Formula  Case  Functional  In-P bond distance (bond to the leaving group) [Å]
fourth intermediate in the aqueous oxidation of the In-P bond of In(OH)2(H2O)-PH2 (a cluster model of InP) by H2O2  2 further explicit waters, etchant at 1 mol/L, multistep oxidation; at this point: with the bond whole and a new group other than water on the metal after the oxidant has split  B3LYP-D4/C-PCM  2.546